Computed values

1. MgY$_{4}$Te$_{5}$ (I4/m, #87), (100) facet, 9.6-Å-thick slab: DFT (r2SCAN) DOS near E$_{F}$ (about ±0.2 eV) 0.503 states/eV per atom
2. Fe$_{2}$PdNi (I4/mmm, #139), (100) facet, 9.0-Å-thick slab: DFT-LDA DOS near E$_{F}$ (about ±0.2 eV) 0.886 states/eV per atom, spin polarisation of the electronic states near the Fermi level -61.87 %, maximum site-projected spin moment 2.928 Bohr magnetons
3. MoPt8 (I4/mmm), (100) surface, 8.3 Å film: DFT (r2SCAN) DOS near E$_{F}$ (about ±0.2 eV) 1.027 states/eV per atom
4. Zr2Ge, (101) film, about 10 Å thick: AM05 DOS near E$_{F}$ (about ±0.2 eV) 0.784 states/eV per atom
5. NbPd, film, in (100) orientation,, about 9 Å thick, orientation given in the ordered crystal's axes, with vanadium in place of the outermost niobium: DFT (r2SCAN) DOS near E$_{F}$ (about ±0.2 eV) 0.832 states/eV per atom, spin polarisation of the electronic states near the Fermi level 20.79 %, maximum site-projected spin moment 2.455 Bohr magnetons
6. TaNb$_{2}$Si$_{6}$ (C222, #21): DFT (PBEsol) DOS near E$_{F}$ (about ±0.2 eV) 0.384 states/eV per atom
7. Mg$_{5}$In$_{6}$Ga (Immm, #71), (001) facet, 13.5-Å-thick slab: N12 (remark: doubtful) DOS near E$_{F}$ (about ±0.2 eV) 0.442 states/eV per atom
8. BaZn2Al5 (Immm), (100) surface, 8.5 Å film: GAM DOS near E$_{F}$ (about ±0.2 eV) 0.356 states/eV per atom
9. ZrTiTe$_{3}$ (P2$_{1}$/m, #11), (010) facet, 9.5-Å-thick slab: DFT-LDA DOS near E$_{F}$ (about ±0.2 eV) 0.596 states/eV per atom
10. MnSi$_{2}$, film, in (001) orientation,, thickness: approx. 15 Å: HSEsol DOS near E$_{F}$ (about ±0.2 eV) 0.218 states/eV per atom, spin polarisation of the electronic states near the Fermi level -38.52 %, maximum site-projected spin moment 2.773 Bohr magnetons
11. GdRu$_{4}$Sn$_{6}$ (I-42m, #121), (001) facet, 9.8-Å-thick slab: hybrid DFT (HSE06) DOS near E$_{F}$ (about ±0.2 eV) 0.397 states/eV per atom, spin polarisation of the electronic states near the Fermi level -10.35 %, maximum site-projected spin moment 7.216 Bohr magnetons
12. Hf$_{5}$Ga (Cmmm, #65), (010) facet, 19.6-Å-thick slab: r²SCAN+SOC DOS near E$_{F}$ (about ±0.2 eV) 1.244 states/eV per atom